Simulation summary

## Mg2Cd3STe4 (space group R3m)
rev-vdW-DF2 results
average electron effective mass: 0.08 m₀

## F6 Sr1 Te1 (space group Fm-3m)
WC results
volume per atom: 23 A^3/atom

## Ru2 Si2 Sr1 (space group I4/mmm)
DFT (PBEsol) results
remark: doubtful: it relaxed to a cell whose proportions differ from the given one's by over 8%
volume per atom: 18 A^3/atom

## Pb5Se4Te (space group C2/m), +1.5% uniaxial strain along [001], other dimensions held
GFN1-xTB (tight binding) results
strain-induced change in total energy: 2.251 meV per atom
tension-positive uniaxial stress: 1.780 GPa

## cubic zirconium nitride
HSE06 hybrid DFT results
density of states within about 0.2 eV of the Fermi energy: 0.279 states/eV per atom
average electron speed at the Fermi level: 12.02 10⁵ m/s

## O2 Sb2 Te1 (space group I4/mmm)
DFT-LDA results
volume per atom: 18 A^3/atom

## N1 Sc4 Se3 (space group Cmmm)
DFT-LDA results
density of states within about 0.2 eV of the Fermi energy: 0.425 states/eV per atom

## Sc2Cd (space group P63/mmc)
DFT (PBEsol) results
min. optical phonon freq. at Γ (imag. as negative): 75.92 cm^-1

## LiO8 (space group Cm)
r2SCAN meta-GGA results
d_min(Li–first shell): 2.030 Å
longest Li bond length in the first coordination shell: 2.239 Å

## ScIn2Al (space group P4/mmm)
vdW-DF2 results
elastic stiffness constant C33: 73.02 GPa
elastic stiffness constant C44: 15.84 GPa
Poisson's ratio (Hill): 0.329
longitudinal sound speed in the polycrystalline material: 3.582 km s⁻¹
aggregate shear-wave velocity V_S: 1.809 km s⁻¹
θ_D from elastic constants: 211.6 K

## GaAl5N5P (space group P3m1), +2% biaxial strain in the (0001) plane
HSE12 results
calculated energy band gap: 0.0 eV

## Sr2Zn3O5 (space group Immm)
rigid-ion Morse (force field) results
min. optical phonon freq. at Γ (imag. as negative): 70.30 cm^-1

## B1 Ga5 In1 Sb7 (space group R3m)
DFT (PBEsol) results
K_0: 53 GPa

## In1 Sb1 Te3 (space group R3m)
optB88-vdW results
remark: without LO-TO splitting
highest Γ-point phonon frequency: 157 cm^-1

## Ti2Rh2Co3Ni (space group Fmmm), -1.2% uniaxial strain along [001]
HISS results
volume per atom: 12 A^3/atom

## AlSiTe3 (space group P-31m)
r2SCAN+rVV10 results
min. optical phonon freq. at Γ (imag. as negative): 68.96 cm^-1

## 1T-tin diselenide, ε_[0001] = +1%, uniaxial
r2SCAN+D3(BJ) results
remark: doubtful: two programs disagree under rev-vdW-DF2
calculated minimum vertical band gap: 1.464 eV
observed: unstrained SnSe2 (CdI2 type (C6), P-3m1): smallest direct gap 1.62 eV (direct transition, optical absorption)

## Ag1 O2 Rb1 (space group C2/c)
DFT (PBEsol) results
calculated energy band gap: 1.3 eV

## La6 N4 S1 Se1 (space group C2/m)
r2SCAN meta-GGA results
remark: without LO-TO splitting
highest Γ-point phonon frequency: 368 cm^-1

## ordered Mg0.5Hg0.5S (space group R3m), at the lattice parameters of MgCdS2
r2SCAN+rVV10 results
calculated minimum vertical band gap: 1.145 eV

## Br1 La1 O2 Pb1 (space group I4mm)
HSE06 hybrid DFT results
calculated minimum vertical band gap: 4.173 eV

## MnFeB2 (space group Imm2)
MACE-MPA-0 (machine-learned potential) results
remark: without LO-TO splitting
highest Γ-point phonon frequency: 751 cm^-1

## Zn1 Zr2 (space group I4/mmm)
optB88-vdW results
E_f: -0.2 eV per atom

## La1 O3 Tl1 (space group P63/mmc)
SevenNet-0 (machine-learned potential) results
arithmetic mean of the Voigt and Reuss shear moduli: 36.17 GPa
aggregate Young's modulus Y (VRH): 97.14 GPa
elastic stiffness constant C11: 153.2 GPa
elastic stiffness constant C12: 82.90 GPa
elastic stiffness constant C13: 81.80 GPa
elastic stiffness constant C33: 130.9 GPa

## BaCaCuIn (space group R3m)
r2SCAN+rVV10 results
density of states within about 0.2 eV of the Fermi energy: 0.690 states/eV per atom
average electron speed at the Fermi level: 3.648 10⁵ m/s

## Cu1 Ir1 Ru1 Ti1 (space group Pmmm)
SOGGA11 results
density of states within about 0.2 eV of the Fermi energy: 1.086 states/eV per atom
average electron speed at the Fermi level: 2.940 10⁵ m/s

## Y3TaO7 (space group C2221)
r2SCAN+rVV10 results
E_f: -3.8 eV per atom

## Au2 Cs1 F8 K1 (space group Imm2)
DFT-LDA results
remark: doubtful: it includes the strain energy of another functional's geometry
E_f: -1.9 eV per atom

## Al1 Co1 Ir1 Zr1 (space group F-43m)
SevenNet-l3i5 (machine-learned potential) results
remark: without LO-TO splitting
highest Γ-point phonon frequency: 194 cm^-1

## MgYSn2 (space group P4/mmm)
PET-OMat-S (machine-learned potential) results
volume per atom: 25 A^3/atom

## Au2 Hg1 Pb1 Te4 (space group I-42m)
DFT-LDA results
E_f: 0.0 eV per atom

## HfTi2GaB (space group P4/mmm)
BEEF-vdW results
min. optical phonon freq. at Γ (imag. as negative): 103.0 cm^-1